We ran r²SCAN on BaGe2O5 [Cmce] and found that its S11 at 0 K is 3.74 1/TPa, its S22 at 0 K is 4.39 1/TPa, its S33 at 0 K is 7.79 1/TPa, its S12 at 0 K is -1.05 1/TPa, its S13 at 0 K is -0.91 1/TPa and its S23 at 0 K is -1.05 1/TPa.

When rhombohedral Ba₃Lu₄O₉ [R3, #146] is calculated with r²SCAN, the combined compliance S11 + S12 (0 K) is 3.72 1/TPa, the S13 at 0 K is -0.94 1/TPa and the S33 at 0 K is 4.80 1/TPa.

When orthorhombic scandium monogermanide [Cmcm, #63] is calculated with r²SCAN, the S11 at 0 K is 7.71 1/TPa, the S22 at 0 K is 4.80 1/TPa, the S33 at 0 K is 6.94 1/TPa, the S12 at 0 K is -1.08 1/TPa, the S13 at 0 K is -3.21 1/TPa and the S23 at 0 K is -0.17 1/TPa.

When 2H-silicon is calculated with r²SCAN, the combined compliance S11 + S12 (0 K) is 4.22 1/TPa, the S13 at 0 K is -0.66 1/TPa and the S33 at 0 K is 4.69 1/TPa.

When trirutile magnesium tantalate is calculated with r²SCAN, the combined compliance S11 + S12 (0 K) is 2.86 1/TPa, the S13 at 0 K is -0.85 1/TPa and the S33 at 0 K is 2.96 1/TPa.

When trigonal tellurium [P3₁21, #152] is calculated with r2SCAN+rVV10, the combined compliance S11 + S12 (0 K) is 39.4 1/TPa, the S13 at 0 K is -12.9 1/TPa and the S33 at 0 K is 22.6 1/TPa.

When CrB-type vanadium monoboride is calculated with r²SCAN, the S11 at 0 K is 2.13 1/TPa, the S22 at 0 K is 1.59 1/TPa, the S33 at 0 K is 1.69 1/TPa, the S12 at 0 K is -0.35 1/TPa, the S13 at 0 K is -0.46 1/TPa and the S23 at 0 K is -0.10 1/TPa.

We ran r²SCAN on orthorhombic yttrium borate [Cmcm, #63] and found that its S11 at 0 K is 4.52 1/TPa, its S22 at 0 K is 4.40 1/TPa, its S33 at 0 K is 4.04 1/TPa, its S12 at 0 K is -0.68 1/TPa, its S13 at 0 K is -1.45 1/TPa and its S23 at 0 K is -1.38 1/TPa.